r2SCAN gives CaIn2TiO6 in #146 (remark: signs depend on the cell's orientation) an e11 coefficient of -0.65 C m⁻², an e14 coefficient of 0.38 C m⁻², an e15 coefficient of -0.45 C m⁻², an e22 coefficient of -0.10 C m⁻², an e31 coefficient of -0.21 C m⁻² and an e33 coefficient of -0.53 C m⁻². r2SCAN gives RbLi2Ga2(BO3)3 in #13 a vibrational free energy at 50 K of 96 meV per atom, a vibrational free energy at 100 K of 94 meV per atom, a vibrational free energy at 200 K of 85 meV per atom, a vibrational free energy at 298 K of 71 meV per atom, a vibrational free energy at 600 K of -5 meV per atom and a vibrational free energy at 1000 K of -155 meV per atom. r2SCAN+rVV10 predicts that Ba2Pt in #166 has an averaged Ba self-IFC of 48 N/m and an averaged Pt self-IFC of 54 N/m. r2SCAN+SOC predicts that Ge7Si9 in Pm (remark: The undoped crystal's own electrons and holes change the coefficient by 10 μV/K or more up to 10¹⁸ per cm³ at 600 K and up to 10¹⁹ at 900 K, and the second set's often at heavier doping and lower temperature too. Those values hang on the gap, and on giving electrons and holes the same relaxation time. r2SCAN usually makes a gap too narrow. HSE06 gives these bands a gap of 0.95 eV) has a S (undoped, third-best conducting axis, 300 K) of -304 μV/K, a S (undoped, third-best conducting axis, 600 K) of -96 μV/K and a S (undoped, third-best conducting axis, 900 K) of -39 μV/K. r2SCAN predicts that alpha-Ga2O3 in R-3c has a gravimetric heat capacity (T = 300 K) of 0.501 J g⁻¹ K⁻¹. HSE06+SOC gives negative charge carriers (e⁻) in E-phase TiNiSi a thermopower at 600 K for a doping level of 1e+18 cm⁻³ of -17 μV/K, a thermopower at 600 K for a doping level of 1e+19 cm⁻³ of -18 μV/K, a thermopower at 600 K for a doping level of 1e+20 cm⁻³ of -27 μV/K and a thermopower at 600 K for a doping level of 1e+21 cm⁻³ of -49 μV/K. r2SCAN gives LaMg2VN4 in Pmn21 a r.m.s. amplitude of vibration of lanthanum parallel to the a axis at 298 K of 0.083 angstrom, an rms displacement u_rms of La along [010] at T = 298 K of 0.096 angstrom, an rms vibrational amplitude of lanthanum in the c direction at 298 K of 0.086 angstrom, a r.m.s. amplitude of vibration of magnesium parallel to the a axis at 298 K of 0.084 angstrom, an rms displacement u_rms of Mg along [010] at T = 298 K of 0.082 angstrom and an rms vibrational amplitude of magnesium in the c direction at 298 K of 0.088 angstrom. HSE06 predicts that hole transport in TbAgSe2 in #109 has a thermopower at 600 K for a doping level of 1e+18 cm⁻³ of 628 μV/K, a thermopower at 600 K for a doping level of 1e+19 cm⁻³ of 429 μV/K, a thermopower at 600 K for a doping level of 1e+20 cm⁻³ of 234 μV/K and a thermopower at 600 K for a doping level of 1e+21 cm⁻³ of 61 μV/K. r2SCAN+rVV10 gives Sr5N2Se2 in #12 (T = 300 K) a phonon thermal conductivity along the a axis of 2.0 W m-1 K-1, a lattice thermal conductivity along [010] of 2.4 W m-1 K-1 and a c-axis phonon thermal conductivity k_ph of 1.8 W m-1 K-1. HSE06+SOC predicts that negative charge carriers (e⁻) in Ba3(PSe4)(PO4) in #2 has a highest power factor normalised by the relaxation time at 300 K of 7.4 ×10¹⁰ W/(m K² s), a highest power factor normalised by the relaxation time at 600 K of 14 ×10¹⁰ W/(m K² s) and a highest power factor normalised by the relaxation time at 900 K of 18 ×10¹⁰ W/(m K² s). r2SCAN gives NiCoCr4S8 in F-43m an average phonon frequency ⟨ω⟩ of 249 cm⁻¹, a θ_D (from mean phonon frequency) of 478 K, a max. phononic bandgap width of 8 cm⁻¹, an E_ZPE of 46.3 meV per atom and an isochoric specific heat capacity (298 K) of 0.527 J g⁻¹ K⁻¹. r2SCAN+SOC gives WZ InAs (remark: The undoped crystal's own electrons and holes change the coefficient by 10 μV/K or more up to 10¹⁸ per cm³ at 300 K, up to 10¹⁹ at 600 K and up to 10¹⁹ at 900 K, and the second set's often at heavier doping and lower temperature too. Those values, of which some even have their sign reversed, hang on the gap, and on giving electrons and holes the same relaxation time. r2SCAN usually makes a gap too narrow. HSE06 gives these bands a gap of 0.36 eV) an intrinsic electrical conductivity divided by the relaxation time at 300 K of 0.089 ×10¹⁸ per Ω m s, an intrinsic electrical conductivity divided by the relaxation time at 600 K of 0.55 ×10¹⁸ per Ω m s and an intrinsic electrical conductivity divided by the relaxation time at 900 K of 1.3 ×10¹⁸ per Ω m s. HSE06+SOC gives MoZn7 in #225 a thermopower S (undoped, T = 300 K) of 2 μV/K, a thermopower S (undoped, T = 600 K) of 3 μV/K and a thermopower S (undoped, T = 900 K) of 4 μV/K. r2SCAN predicts that La2InRhO6 in #14 has a largest ω_LO among the polar modes of 627 cm⁻¹. r2SCAN+rVV10 gives BiI3 in P-31m (at 300 K) an intragrain lattice thermal conductivity along a for a grain size of 100 nm of 0.50 W m-1 K-1, an intragrain lattice thermal conductivity along b for a grain size of 100 nm of 0.50 W m-1 K-1 and a κ_L along c in a single 100 nm grain of 0.37 W m-1 K-1. r2SCAN gives Rb2NaRhF6 in Fm-3m a vibrational free energy at 50 K of 43 meV per atom, a vibrational free energy at 100 K of 39 meV per atom, a vibrational free energy at 200 K of 23 meV per atom, a vibrational free energy at 298 K of -3 meV per atom, a vibrational free energy at 600 K of -123 meV per atom and a vibrational free energy at 1000 K of -341 meV per atom. r2SCAN gives Na2Ti6O13 in #12 an isochoric specific heat capacity (298 K) of 0.730 J g⁻¹ K⁻¹. HSE06 gives GeV2O4F2 in #62 a high-frequency dielectric constant ε_∞ of 3.50, a refractive index (RI) of 1.87, an optical anisotropy Δn of 0.037, an optical reflectivity at photon energies below E_g of 0.092 and an electronic polarizability volume of 11.2 Å³ per formula unit. r2SCAN+SOC predicts that negative charge carriers (e⁻) in SmBi2O4Cl in #123 has a highest power factor normalised by the relaxation time at 300 K of 2.5 ×10¹⁰ W/(m K² s), a highest power factor normalised by the relaxation time at 600 K of 6.8 ×10¹⁰ W/(m K² s) and a highest power factor normalised by the relaxation time at 900 K of 12 ×10¹⁰ W/(m K² s). r2SCAN+rVV10 predicts that Ge2SeS in #26 (T = 300 K) has a lattice contribution to the thermal conductivity of 4.8 W m-1 K-1, a lattice thermal conductivity κ_pure of isotopically pure material of 5.0 W m-1 K-1, a lattice thermal conductivity κ_L for 100 nm grains of 3.5 W m-1 K-1, a thermal diffusivity α (lattice only) of 2.8 mm²/s, a volumetric heat capacity at constant volume of 1.75 MJ/(m³ K) and an anharmonic phonon linewidth as a percentage of phonon frequency (weighted by heat capacity) of 1.2. r2SCAN gives Sr4SnO6 in R-3c a Fröhlich α (electrons) of 2.04, a polaron binding energy E_pol (electron) of 115 meV, an electron-polaron mass m_pol of 0.54 m0 and a mean polar LO phonon energy of 55 meV. r2SCAN gives CdSnGeAsP in #1 (T = 600 K) a cubic force at classical thermal amplitudes (% of harmonic) of 26, a Γ_4ph as a percentage of Γ_total for heat-carrying phonons of 24 and a percentage of κ_lat carried by phonon coherences of 7. r2SCAN gives BaLaMgRuO6 in I-4 (remark: has imaginary modes; without LO-TO splitting) an ω_max(Γ) of 728 cm⁻¹. r2SCAN+rVV10 predicts that MgCd4S5 in #82 (T = 300 K) has an intragrain lattice thermal conductivity along a for a grain size of 100 nm of 2.7 W m-1 K-1, an intragrain lattice thermal conductivity along b for a grain size of 100 nm of 2.7 W m-1 K-1 and a κ_L along c in a single 100 nm grain of 2.4 W m-1 K-1. r2SCAN+U predicts that Cu2CoSiO5 in #12 has a formation enthalpy of -1.67 eV atom⁻¹. r2SCAN+rVV10 predicts that LaTeCl in P4/nmm (at 300 K) has a median free path of the heat carriers of 13 nm, a v_median of heat-carrying phonons of 2.1 km s⁻¹ and a τ_median of heat-conducting phonons of 7.3 ps. r2SCAN predicts that Pt2AlCrO8 in Immm (at 600 K) has a median group velocity of heat-carrying phonons along the direction of lowest thermal conductivity of 2.4 km s⁻¹ and a median lifetime of heat-carrying phonons along the direction of lowest thermal conductivity of 9.6 ps. r2SCAN+SOC gives negative charge carriers (e⁻) in ABW-type CsAlSiO4 a thermopower at 600 K for a doping level of 1e+18 cm⁻³ of -476 μV/K, a thermopower at 600 K for a doping level of 1e+19 cm⁻³ of -281 μV/K and a thermopower at 600 K for a doping level of 1e+20 cm⁻³ of -111 μV/K. r2SCAN gives LuP3O9 in Cc a P_s of 1.6 μC cm⁻², an upper-bound estimate of the polarization reversal barrier E_b of 6.6 meV per atom, an upper limit on the depth of the polar energy well of 6.6 meV per atom, an upper bound on the theoretical polarization switching field of 71.1 MV/cm and a total-energy difference E(nonpolar reference) − E(polar) of 6.6 meV per atom. r2SCAN predicts that Pb2OClF in #67 (T = 300 K) has a median group velocity of heat-carrying phonons along the direction of lowest thermal conductivity of 1.0 km s⁻¹ and a median lifetime of heat-carrying phonons along the direction of lowest thermal conductivity of 10 ps. HSE06+SOC gives InGa2As3 in #9 an intrinsic thermopower along the most conductive direction at 600 K of -563 μV/K, an intrinsic thermopower along the most conductive direction at 900 K of -364 μV/K, a thermoelectric power of the undoped crystal along its second-best conducting axis at 600 K of -585 μV/K, a thermoelectric power of the undoped crystal along its second-best conducting axis at 900 K of -376 μV/K, a S (undoped, third-best conducting axis, 600 K) of -581 μV/K and a S (undoped, third-best conducting axis, 900 K) of -375 μV/K. r2SCAN gives BaBi2F8 in #12 a static ε_r of 28.5.